PBEsol predicts that Hf2AlKO6 in P4/mmm has a formation energy of -2.5 eV per atom.